Rb2LiCoH6 in No. 164, at 300 K / r²SCAN / lattice thermal conductivity along the a axis: 2.8 W/(m K) / lattice thermal conductivity along [010]: 2.8 W/(m K) / LTC along the c-axis: 6.5 W/(m K)
NiGa(BO3)2 in P-1, at 300 K / r2SCAN+U / median free path ℓ of the phonons that carry heat: 35 nm / median phonon group velocity (heat-carrying modes): 4.3 km s⁻¹ / median phonon scattering time for heat-carrying modes: 7.2 ps